| formula | space group | observed | theory | remark | formation energy from the elements [eV atom⁻¹] |
|---|---|---|---|---|---|
| MgGeO3 | No. 155 | MgGeO3 (phase not stated): formation enthalpy -1208.3 kJ/mol (298 K) | LDA | - | -2.51 |
| ordered Hf0.5Ti1.5Cu | No. 99 | - | OFR2 | doubtful: it includes the strain energy of another functional's geometry | -0.12 |
| Ta2S5 | No. 65 | - | SCAN+rVV10 | - | -0.73 |
| FrKBr2 | No. 166 | - | LDA+SOC | - | -1.94 |